## InGaZnO4 (amorphous), Zn atom (bonded to 4 O; 3.33 Å from the defect) at interstitial H (charge -1; as H on metal; nearest metals Zn at 1.7 Å, Zn at 1.7 Å, In at 2.6 Å, Ga at 3.3 Å and Zn at 3.3 Å)
r²SCAN results
remark: not checked against measurements; a learned potential made the glass; usually not the lowest form at this charge; without the cell's charged background, about 0.2 eV higher per unit of positive charge; with the core hole its sign may differ
initial-state Zn 1s binding energy relative to the average for zinc in the defect-free film: -0.41 eV
initial-state ΔBE(Zn 1s) vs. the same atom without the defect: 0.12 eV